First-principles data

| Compound | System | Theory | Remark | Adsorption energy difference from the bare surface (positive if weaker) [eV] |
|---|---|---|---|---|
| SiHCl$_3$ adsorbed on the Si-terminated (10$\bar{1}$2) face of TaSi$_2$ after preadsorption of 3.9 N(CH$_3$)$_2$ species per nm² | 1.53 nm² cell | r2SCAN+rVV10//rev-vdW-DF2 | the same calculation in rev-vdW-DF2 missed its lab check on clean surfaces; an adsorbed state may be short-lived | 0.06 |